Simulation summary

Al2GaInN6Sc2 in Amm2; DFT-PBE; mean distance from Ga to its 6 nearest neighbours: 2.199 Å